Simulation summary

crystal & space group & system & functional & remark & result \\
\hline
WMoTe2Se2 & P3m1 & at 300 K & r²SCAN+rVV10 & - & phonon thermal conductivity (κ$_{ph}$) 22 W/(m K); κ$_{L}$ (isotopically pure) 24 W/(m K); phonon thermal conductivity κ$_{ph}$ in grains of size 100 nm 9.9 W/(m K); thermal diffusivity of the lattice 13 mm²/s; C$_{V}$ per unit volume 1.68 MJ/(m³ K); heat-capacity-weighted anharmonic phonon linewidth as a percentage of frequency 0.32 \\
hafnium titanate (HfTiO$_{4}$) & P2$_{1}$2$_{1}$2 & T/K = 300 & r2SCAN & - & phonon thermal conductivity (κ$_{ph}$) 4.9 W/(m K); κ$_{L}$ (isotopically pure) 4.9 W/(m K); phonon thermal conductivity κ$_{ph}$ in grains of size 100 nm 3.5 W/(m K); thermal diffusivity of the lattice 1.8 mm²/s; C$_{V}$ per unit volume 2.79 MJ/(m³ K); heat-capacity-weighted anharmonic phonon linewidth as a percentage of frequency 3.3 \\
Ti$_{2}$Ba$_{3}$O$_{7}$ & Fmm2 & T/K = 300 & r2SCAN & - & phonon thermal conductivity (κ$_{ph}$) 4.1 W/(m K); κ$_{L}$ (isotopically pure) 4.1 W/(m K); phonon thermal conductivity κ$_{ph}$ in grains of size 100 nm 2.9 W/(m K); thermal diffusivity of the lattice 1.7 mm²/s; C$_{V}$ per unit volume 2.37 MJ/(m³ K); heat-capacity-weighted anharmonic phonon linewidth as a percentage of frequency 3.7 \\
GdBiO4 & C2/c & at 600 K & r2SCAN & - & lattice thermal conductivity κ$_{L}$ in the a direction 2.9 W/(m K); b-axis lattice thermal conductivity 2.0 W/(m K); κ$_{ph}$ ∥ c 2.6 W/(m K) \\
D022 Ni$_{3}$Nb & - & T/K = 600 & r2SCAN & metallic, and in good metals electrons carry most of the heat; by r2SCAN, their part is 66 W/(m K) at 300 K; the lattice part leaves out scattering by electrons, so may be too high & lattice thermal conductivity κ$_{L}$ in the a direction 10 W/(m K); b-axis lattice thermal conductivity 10 W/(m K); κ$_{ph}$ ∥ c 9.6 W/(m K) \\
MoLa$_{6}$O$_{12}$ & R-3 & T/K = 600 & r2SCAN & - & lattice thermal conductivity κ$_{L}$ in the a direction 1.7 W/(m K); b-axis lattice thermal conductivity 1.7 W/(m K); κ$_{ph}$ ∥ c 2.1 W/(m K) \\
CrBiGeO$_{6}$ & P4$_{2}$nm & T/K = 600 & r²SCAN+U & - & lattice thermal conductivity κ$_{L}$ in the a direction 6.8 W/(m K); b-axis lattice thermal conductivity 6.8 W/(m K); κ$_{ph}$ ∥ c 7.8 W/(m K) \\
corundum-type Nb$_{2}$Co$_{4}$O$_{9}$ & - & T/K = 600 & r²SCAN+U & - & phonon thermal conductivity (κ$_{ph}$) 2.6 W/(m K); κ$_{L}$ (isotopically pure) 2.6 W/(m K); phonon thermal conductivity κ$_{ph}$ in grains of size 100 nm 2.3 W/(m K); thermal diffusivity of the lattice 0.72 mm²/s; C$_{V}$ per unit volume 3.54 MJ/(m³ K); heat-capacity-weighted anharmonic phonon linewidth as a percentage of frequency 7.5 \\
lanthanum(III) selenide (La$_{2}$Se$_{3}$) & Pnma & T/K = 600 & r²SCAN+rVV10 & - & lattice thermal conductivity κ$_{L}$ in the a direction 1.2 W/(m K); b-axis lattice thermal conductivity 1.6 W/(m K); κ$_{ph}$ ∥ c 1.1 W/(m K) \\
AgBiO2 & P21/m & at 300 K & r²SCAN+rVV10 & - & lattice thermal conductivity κ$_{L}$ in the a direction 5.4 W/(m K); b-axis lattice thermal conductivity 5.9 W/(m K); κ$_{ph}$ ∥ c 3.5 W/(m K) \\
GdAlO3 & R-3c & at 300 K & r2SCAN & - & lattice thermal conductivity κ$_{L}$ in the a direction 6.0 W/(m K); b-axis lattice thermal conductivity 6.0 W/(m K); κ$_{ph}$ ∥ c 7.1 W/(m K) \\
Na3Ca3GaP4 & P63mc & at 300 K & r2SCAN & - & lattice thermal conductivity κ$_{L}$ in the a direction 1.7 W/(m K); b-axis lattice thermal conductivity 1.7 W/(m K); κ$_{ph}$ ∥ c 2.0 W/(m K) \\
MnMg$_{3}$N$_{4}$ & Pmn2$_{1}$ & T/K = 600 & r2SCAN & - & phonon thermal conductivity (κ$_{ph}$) 10 W/(m K); κ$_{L}$ (isotopically pure) 10 W/(m K); phonon thermal conductivity κ$_{ph}$ in grains of size 100 nm 7.4 W/(m K); thermal diffusivity of the lattice 3.3 mm²/s; C$_{V}$ per unit volume 3.15 MJ/(m³ K); heat-capacity-weighted anharmonic phonon linewidth as a percentage of frequency 2.4 \\
TiPtO$_{4}$ & I4$_{1}$md & T/K = 300 & r2SCAN & - & phonon thermal conductivity (κ$_{ph}$) 14 W/(m K); κ$_{L}$ (isotopically pure) 14 W/(m K); phonon thermal conductivity κ$_{ph}$ in grains of size 100 nm 8.6 W/(m K); thermal diffusivity of the lattice 5.1 mm²/s; C$_{V}$ per unit volume 2.81 MJ/(m³ K); heat-capacity-weighted anharmonic phonon linewidth as a percentage of frequency 1.5 \\
SnRhTe & P2$_{1}$/c & T/K = 600 & r2SCAN & - & phonon thermal conductivity (κ$_{ph}$) 5.4 W/(m K); κ$_{L}$ (isotopically pure) 5.5 W/(m K); phonon thermal conductivity κ$_{ph}$ in grains of size 100 nm 3.6 W/(m K); thermal diffusivity of the lattice 3.0 mm²/s; C$_{V}$ per unit volume 1.81 MJ/(m³ K); heat-capacity-weighted anharmonic phonon linewidth as a percentage of frequency 1.0 \\
AlSr$_{2}$O$_{3}$F & P4/nmm & T/K = 600 & r2SCAN & - & lattice thermal conductivity κ$_{L}$ in the a direction 4.5 W/(m K); b-axis lattice thermal conductivity 4.5 W/(m K); κ$_{ph}$ ∥ c 1.6 W/(m K) \\